Simulation summary

1. amorphous InGaZnO4 (cooled at 270 K/ps), O atom (bonded to 2 In, 1 Ga and 1 Zn; to 1 In, 1 Ga and 1 Zn without the defect; 2.97 Å from the defect) at interstitial H (charge -1; as a hydroxyl; nearest metals Ga at 2.4 Å, In at 2.5 Å, Zn at 2.6 Å, In at 2.7 Å and Zn at 2.7 Å): r2SCAN (remark: not checked against measurements; a learned potential made the glass; it may ionize in a larger cell; metals trap two of the electrons, and in HSE06 such forms are almost never as stable as charge +1; includes a lasting rearrangement of the glass; without the cell's charged background, about 0.2 eV higher per unit of positive charge; with the core hole its sign may differ) initial-state contribution to the O 1s binding energy shift from the average over O atoms in the defect-free film -0.08 eV, initial-state oxygen 1s core-electron binding energy minus that of the same atom without the defect -0.08 eV
2. silyl-transfer reaction TiF4 + SiHCl3 → Ti(SiCl3)F3 + HF in the gas phase: ωB97M-V//ωB97X-D3(BJ) Eckart κ(T) for the highest transition state at T = 100 °C 1.5, Eckart κ(T) for the highest transition state at T = 200 °C 1.3, Eckart κ(T) for the highest transition state at T = 300 °C 1.2, Eckart κ(T) for the highest transition state at T = 400 °C 1.1
3. LaIrIn2 [Cmcm], r2SCAN structure, axes a < c < b: LAK ⟨vF⟩ 5.55 ×10⁵ m/s
4. C_i at the asymmetric 70° GB (10 -6 -4 1)/(8 -6 -2 -9), hcp Ru, MLFF-screened site, rank 1 out of 94 counting from the most stable, areal solute concentration 0.99 atoms/nm²: r2SCAN + Landauer transport (remark: this method missed its lab check on pure metals' clean boundaries) solute contribution to the specific grain boundary resistance -0.022 fΩ m², areal resistance 0.737 fΩ m², average probability that an electron coming from the (10 -6 -4 1) grain is reflected 50.8 %, average probability that an electron coming from the (8 -6 -2 -9) grain is reflected 56.7 %, area-normalised Landauer conductance, G/A 0.7294 ×10¹⁵ S/m²
5. amorphous hydrogenated silicon carbonitride (a-SiCN:H) containing 39 at.% hydrogen (Si36N22C28H54 model), one HCl molecule: transition-state theory on r2SCAN on r2SCAN+rVV10 geometries (remark: not checked against measurements; the glass is a bond-switching model; for the intact gas, which may also react with the glass; uncertain by an order of magnitude or more; a real film may be far more permeable; in some cells what the saddle joins is unconfirmed, or the top is approximate, as no saddle converged, or the gas reacts beyond the saddle, or one of the path's saddles is unconfirmed, so the barrier may be too low) median log10 gas permeability over 5 cells (mol·m⁻¹·s⁻¹·Pa⁻¹, dilute limit, 200 °C) -25.5, median log10 gas permeability over 5 cells (mol·m⁻¹·s⁻¹·Pa⁻¹, dilute limit, 400 °C) -22.4
6. reaction of Si(NHSiH3)2(OH)-NHSiH3 (SiN cluster model) with liquid water to break the Si-N bond, in neat water with 3 additional explicit waters, direct route without adduct formation: r2SCAN-D4/SMD//B3LYP-D4 (remark: this method missed its lab check) ΔGRC relative to isolated reactants (T = 25 °C) 11.5 kJ/mol, ΔG(25 °C) for separated reactants → TS (Si–N cleavage with Si–O formation and 3 H transfers) 91.6 kJ/mol, ΔG of the product complex vs. separated reactants (25 °C) -23.8 kJ/mol
7. tungsten silicide (WSi2) [I4/mmm], isolated 0.59 nm thick (101) slab, 6-atomic-layer slab, Si-terminated on both sides, unrelaxed spacing of 0.99 Å to the subsurface W layer: RPBE on rescaled r2SCAN geometries (remark: this method missed its lab check on elements' work functions) work function 4.87 eV
8. surface-bound Al(CH3O)I2 on aluminum-terminated Al3Ta(110): optB88-vdW//rev-vdW-DF2 (remark: the same calculation in rev-vdW-DF2 missed its lab check on binding energies) Gibbs free energy change on adsorption (harmonic) at 200 °C and 10 Pa -1.61 eV, Gibbs free energy change on adsorption (harmonic) at 300 °C and 10 Pa -1.31 eV, Gibbs free energy change on adsorption (harmonic) at 400 °C and 10 Pa -1.02 eV
9. hydroxylated m-HfO2(-111) with 2.3 terminal and 2.3 bridging OH plus 2.3 H2O per nm², etch step *Hf + *OH + HCl(g) + H2O(g) → *Hf-Cl + H2O(g) + H2O(g) (HCl turning OH into H2O, with H2O as the proton's relay), 1.31 nm² slab cell: r2SCAN+rVV10 (remark: not checked against measurements; no saddle was found; the barrier from the intact adsorbed state is unknown) energy barrier from the start of the reaction path 0.00 eV, largest cumulative energy rise from any state to a later one on the reaction and desorption pathway 1.63 eV
10. elemental silicon (Si) [Fd-3m], mode I cleavage on (100), interlayer spacing 1.36 Å at the cleavage plane, 7.69 Å × 7.69 Å reconstruction cell: r2SCAN+rVV10 on r2SCAN geometries (remark: not checked against measurements) relaxed work of separation W_sep for the lowest-energy structure found with r2SCAN (both surfaces combined) 3.20 J m-2
11. trifluoroacetylacetone (enol) adsorbed on bare Cu(111), coverage 1.14 per nm², intact: r2SCAN+rVV10 (remark: this method missed its lab check) adsorption energy, defined as E(adsorbate/surface) − E(surface) − E(free adsorbate) -0.75 eV
12. B_Ti in C49-TiSi2(021) (Si termination, site depth 1.3 Å), axes a < c < b, B relaxes off the site: BEEF-vdW on rescaled rev-vdW-DF2 geometries (remark: the same calculation in rev-vdW-DF2 missed its lab check on pure metals; the real surface would probably be partly covered by its own adatoms; a host atom moved far off its site; metastable, as a structure with a displaced host atom lies lower; reference state: a host atom moved far off its site) segregation energy E_seg with respect to the same type of site at a depth of 4.5 Å (negative if this site is favoured) -0.87 eV
13. CH3O adsorbed on Mo(110) precovered with 10.7 F per nm², 1.12 nm² cell: r2SCAN+rVV10//rev-vdW-DF2 (remark: the same calculation in rev-vdW-DF2 missed its lab check on clean surfaces; the layer has a lower arrangement that the search missed) reaction energy to form it from the gases CH4, H2O and H2 -0.55 eV, ΔΔE_ads vs. clean surface (positive = weaker binding) 0.02 eV
14. the aqueous cleavage of the Si-Si bond of Si(SiH3)2(OH)-SiH3 (a cluster model of silicon) by HCl, 3 further explicit waters, etchant at 1 mol/L, its parts already together, direct path with no adduct: B3LYP-D4/C-PCM (remark: this method missed its lab check) Gibbs free energy rise ΔG (25 °C, between the two barrier-defining points of ωB97M-V) 134.1 kJ/mol
15. gas-phase dissociative electron attachment e⁻ + PH2(NEtMe) → PH2⁻ + NEtMe: PBE0-D3(BJ)//ωB97X-D3(BJ) (remark: not checked against measurements) thermodynamic threshold (T = 0 K) 1.50 eV
16. tetragonal HfO2 (P42/nmc) whose O sites are 3.12% vacant, uncompensated, clamping: polar-phase (001) plane at -2% biaxial strain, orientation: lowest in energy for this phase, cell: Hf32O62: r2SCAN+rVV10 average effective coordination number of Hf 6.4, average bond length of Hf 2.132 angstrom, average effective coordination number of O 3.3, average bond length of O 2.131 angstrom